Formula, Symmetry, Theory, Result
Ga1 Pt2 Sn1, P2_1/m, DFT (r2SCAN), Bader volume averaged over Pt sites 21.2 Å3; Bader volume averaged over Ga sites 12.5 Å3; Bader volume averaged over Sn sites 17.9 Å3
C4H4CaO6, C2/c, r2SCAN+rVV10, Bader volume averaged over Ca sites 11.8 Å3; Bader volume averaged over H sites 3.5 Å3; Bader volume averaged over C sites 5.2 Å3; Bader volume averaged over O sites 15.0 Å3
Ba3 Bi4 Sc2, C2/m, r2SCAN+rVV10, Bader volume averaged over Ba sites 31.4 Å3; Bader volume averaged over Sc sites 15.0 Å3; Bader volume averaged over Bi sites 56.2 Å3
Fe14 Ir1 Mn1, Cmmm, DFT (r2SCAN), Bader volume averaged over Mn sites 11.3 Å3; Bader volume averaged over Fe sites 11.8 Å3; Bader volume averaged over Ir sites 19.0 Å3
Br1 I1 Pd1 Se1, P-1, r2SCAN+rVV10, Bader volume averaged over Pd sites 18.4 Å3; Bader volume averaged over Se sites 22.6 Å3; Bader volume averaged over I sites 35.8 Å3; Bader volume averaged over Br sites 33.4 Å3
Fe1 Ge1 Ni1, P2_1/m, DFT (r2SCAN), Bader volume averaged over Fe sites 10.9 Å3; Bader volume averaged over Ni sites 11.8 Å3; Bader volume averaged over Ge sites 14.1 Å3
Ag1 Au5 Pd4, P4/mmm, DFT (r2SCAN), Bader volume averaged over Pd sites 15.1 Å3; Bader volume averaged over Ag sites 15.4 Å3; Bader volume averaged over Au sites 17.9 Å3
In5 Ni1 Sc3, P-62m, DFT (r2SCAN), Bader volume averaged over Sc sites 13.2 Å3; Bader volume averaged over Ni sites 18.4 Å3; Bader volume averaged over In sites 26.5 Å3
Al1 O5 Ti1 Y1, Pbam, DFT (r2SCAN), Bader volume averaged over Y sites 12.2 Å3; Bader volume averaged over Al sites 3.1 Å3; Bader volume averaged over Ti sites 7.5 Å3; Bader volume averaged over O sites 12.9 Å3
Au1 La1 Pt2 Si1, P4/nmm, DFT (r2SCAN), Bader volume averaged over La sites 20.1 Å3; Bader volume averaged over Pt sites 22.9 Å3; Bader volume averaged over Au sites 20.8 Å3; Bader volume averaged over Si sites 10.5 Å3
Ag1 Pt2 W1, P4/mmm, DFT (r2SCAN), Bader volume averaged over W sites 12.8 Å3; Bader volume averaged over Pt sites 17.4 Å3; Bader volume averaged over Ag sites 15.3 Å3
Cl6 K3 Na2 Tl1, C2/m, r2SCAN+rVV10, Bader volume averaged over K sites 20.9 Å3; Bader volume averaged over Na sites 9.9 Å3; Bader volume averaged over Tl sites 30.6 Å3; Bader volume averaged over Cl sites 36.7 Å3
Pd9 Sb1 Y2, P4/mmm, DFT (r2SCAN), Bader volume averaged over Y sites 13.2 Å3; Bader volume averaged over Pd sites 17.6 Å3; Bader volume averaged over Sb sites 17.1 Å3
Ni5SnP, P4/mmm, DFT (r2SCAN), Bader volume averaged over Ni sites 11.4 Å3; Bader volume averaged over Sn sites 15.1 Å3; Bader volume averaged over P sites 12.8 Å3
Cu1 Ge1 Ta4, I422, DFT (r2SCAN), Bader volume averaged over Ta sites 16.6 Å3; Bader volume averaged over Cu sites 14.4 Å3; Bader volume averaged over Ge sites 17.1 Å3
B1 Mg1 Pt3, R-3m, DFT (r2SCAN), Bader volume averaged over Mg sites 6.0 Å3; Bader volume averaged over Pt sites 20.4 Å3; Bader volume averaged over B sites 6.0 Å3
Au4 Ge2 Sc3 Si2, Immm, DFT (r2SCAN), Bader volume averaged over Sc sites 11.9 Å3; Bader volume averaged over Au sites 21.9 Å3; Bader volume averaged over Ge sites 22.5 Å3; Bader volume averaged over Si sites 14.3 Å3
ordered RhSb0.5As0.5, Pmc2_1, DFT (r2SCAN), Bader volume averaged over Rh sites 16.7 Å3; Bader volume averaged over Sb sites 19.0 Å3; Bader volume averaged over As sites 16.9 Å3
Ga1 S3 Sc4, I4/mmm, DFT (r2SCAN), Bader volume averaged over Sc sites 11.1 Å3; Bader volume averaged over Ga sites 28.0 Å3; Bader volume averaged over S sites 25.3 Å3
LaMgPd4Al2, R-3m, DFT (r2SCAN), Bader volume averaged over La sites 22.6 Å3; Bader volume averaged over Mg sites 5.0 Å3; Bader volume averaged over Pd sites 24.4 Å3; Bader volume averaged over Al sites 9.1 Å3
Y4AgSe3, Cmmm, DFT (r2SCAN), Bader volume averaged over Ag sites 34.7 Å3; Bader volume averaged over Y sites 16.4 Å3; Bader volume averaged over Se sites 32.1 Å3
Cr1 Cu2 Pt8, C2/m, DFT (r2SCAN), Bader volume averaged over Cr sites 9.3 Å3; Bader volume averaged over Pt sites 16.2 Å3; Bader volume averaged over Cu sites 10.3 Å3
Ga4 Mg1 V2, I4/mmm, DFT (r2SCAN), Bader volume averaged over Mg sites 6.2 Å3; Bader volume averaged over V sites 12.2 Å3; Bader volume averaged over Ga sites 20.1 Å3
Pt1 Ta1 Ti2, P4_2/mmc, DFT (r2SCAN), Bader volume averaged over Ti sites 11.5 Å3; Bader volume averaged over Ta sites 16.5 Å3; Bader volume averaged over Pt sites 25.9 Å3